{"formula": "NiAl2S4", "sg": "P3m1", "xc": "r2SCAN", "theoretical band gap [eV]": 0.35}
{"formula": "AgFe2Cl8", "sg": "C2/m", "xc": "r2SCAN+U", "net magnetization [μB/atom]": 0.00}